Simulation summary

Calculations on HgGaTeSeI (Cm) with r²SCAN+rVV10 yield an E_f of -0.42 eV/atom.
With r²SCAN, we obtain for HgSiSF6 (P-1) (no spin) an E_f of -2.39 eV/atom.